SnBiSbTe4, sheet, +2% biaxial strain in its plane
functional: GGA-PBEsol
remark: doubtful
hole mass (harmonic mean over directions): 0.432 m_e

In3GaAlAs5 (space group R3m)
functional: PBE0
calculated smallest direct gap: 1.220 eV

tetragonal intermetallic AgZn (space group P4/mmm), +1.5% shear strain between [110] and [001]
functional: GGA-PBE
density of states within about 0.2 eV of the Fermi level: 0.253 states/eV per atom
mean Fermi velocity: 14.11 10⁵ m/s
energy relative to the unstrained cell: 0.622 meV/atom
shear stress: 0.777 GPa

wurtzite GaN (space group P63mc)
functional: GGA-PBE
lowest optical phonon at the zone centre (negative if imaginary): 172.2 cm⁻¹

trigonal In₂GaAlSb₄ (indium gallium aluminum antimonide) (space group P3m1)
functional: GGA-PBE
density: 5.078 g/cm³
mean distance to the nearest neighbour: 2.758 Å
lattice constant a: 4.531 Å
lattice constant c: 14.96 Å
mean distance from the Sb site to its 4 nearest neighbours: 2.786 Å

tetragonal KNaTa₂S₆ (potassium sodium tantalum sulfide) (space group P4/mmm)
functional: GGA-PBE
remark: doubtful: it includes the strain energy of another functional's geometry
formation energy: -0.93 eV/atom

monoclinic B₄As₃Sb (space group Cm), -1% biaxial strain in the (001) plane
functional: GGA-PBEsol
calculated band gap: 0.67 eV

monoclinic GaAl₅As₆ (gallium aluminum arsenide) (space group Cm)
functional: GGA-PBEsol
hole mass (harmonic mean over directions): 0.204 m_e

orthorhombic CaCdAsI (space group Pmm2)
functional: GGA-PBEsol
longest distance from Cd to its first shell of neighbours: 2.541 Å

monoclinic HfTi₂TaSi₈ (hafnium titanium tantalum silicide) (space group Pm)
functional: GGA-PBEsol
volume: 14.6 Å³/atom

NbSiC2 (space group P3m1), -1% uniaxial strain along [11-20]
functional: GGA-PBEsol
volume: 12.0 Å³/atom

α-TiO (space group C2/m), +2% biaxial strain in the (001) plane, other dimensions held
functional: DFT-LDA
remark: doubtful
density of states within about 0.2 eV of the Fermi level: 0.421 states/eV per atom

chalcopyrite MgSiP2 (space group I-42d), -0.8% uniaxial strain along [001]
functional: GGA-PBEsol
remark: doubtful
static dielectric constant: 11.4

rhombohedral Co₃SeSn₂Te (space group R3m)
functional: GGA-PBEsol
volume: 16.9 Å³/atom

monoclinic Al₄SbPAs₂ (space group Pm)
functional: GGA-PBEsol
remark: doubtful
mean electronic relative permittivity: 10.07
long-wavelength refractive index (mean over directions): 3.173

monoclinic Hf₃SnS₈ (hafnium tin sulfide) (space group P2/m)
functional: GLLB-SC
hole mass (harmonic mean over directions): 0.715 m_e

rock-salt thallium(I) bromide (space group Fm3̄m)
functional: revPBE
calculated band gap: 2.73 eV
observed: TlBr (CsCl type, Pm-3m): band gap 2.68 eV

W2Ti2Se7Te (space group P3m1)
functional: rev-vdW-DF2
formation energy: -0.71 eV/atom

rhombohedral CuFeMn₂O₆ (copper iron manganese oxide) (space group R3)
functional: SevenNet-l3i5 (machine-learned potential)
volume: 10.2 Å³/atom

anti-litharge copper iodide, +2% uniaxial strain along [110], other dimensions held
functional: PBE0
calculated band gap: 3.47 eV
observed: unstrained CuI (cubic (Td)): band gap 3.12 eV (single crystal, direct)

orthorhombic Pb₂TiSnO₆ (lead titanium tin oxide) (space group Pmm2), -0.75% biaxial strain in the (001) plane
functional: DFT-LDA
hole mass (harmonic mean over directions): 0.516 m_e
energy relative to the unstrained cell: 0.855 meV/atom
mean in-plane stress, positive in tension: -1.354 GPa

orthorhombic BaSrTiPbO₆ (space group Pmm2)
functional: PBE+rVV10L
remark: doubtful
hole mass (harmonic mean over directions): 1.209 m_e

cubic Laves phase LuAl2 (space group Fd-3m), +1.5% biaxial strain in the (001) plane, other dimensions held
functional: PW91
density of states within about 0.2 eV of the Fermi level: 0.591 states/eV per atom

monoclinic ScCu₄In₃O₈ (scandium copper indium oxide) (space group C2/m), -0.8% biaxial strain in the (001) plane
functional: GGA-PBE
calculated band gap: 0.67 eV